Computed values

interstitial oxygen in low-density amorphous InGaZnO₄ (5.53 g/cm³), charge -2, as an oxide ion, with O bonded to In at 2.12 Å, Ga at 2.16 Å, In at 2.17 Å, In at 2.29 Å / r2SCAN (remark: a learned potential made the glass) / highest defect-mode frequency in the harmonic, fixed-host approximation: 529 cm⁻¹ / net charge on that O (Bader partitioning): -1.32 e